DFT results

Fe2GeSi (P4/mmm) by PET-OMat-S (machine-learned potential) -> bulk modulus B0 206 GPa
NaLi3Au4Br8 (R-3m) by PET-OMat-S (machine-learned potential) -> bulk modulus B0 15 GPa